According to r2SCAN+rVV10, Cu<sub>3</sub>TaTe<sub>4</sub> (copper tantalum telluride) (P-43m, #215) has a rms displacement along one axis at 298 K (Cu) of 0.116 Å, a rms displacement along one axis at 298 K (Ta) of 0.084 Å and a rms displacement along one axis at 298 K (Te) of 0.101 Å.

At the r²SCAN level, CaCuP (P63/mmc) shows a rms displacement along one axis at 298 K (Ca) of 0.087 Å, a rms displacement along one axis at 298 K (Cu) of 0.087 Å and a rms displacement along one axis at 298 K (P) of 0.082 Å.

At the r²SCAN level, NaInSe<sub>2</sub> (R-3m, #166) shows a rms displacement along one axis at 298 K (Na) of 0.144 Å, a rms displacement along one axis at 298 K (In) of 0.105 Å and a rms displacement along one axis at 298 K (Se) of 0.101 Å.

At the r²SCAN level, Sr<sub>3</sub>B<sub>2</sub>S<sub>6</sub> (C2/c, #15) shows a rms displacement along one axis at 298 K (Sr) of 0.108 Å, a rms displacement along one axis at 298 K (B) of 0.103 Å and a rms displacement along one axis at 298 K (S) of 0.109 Å.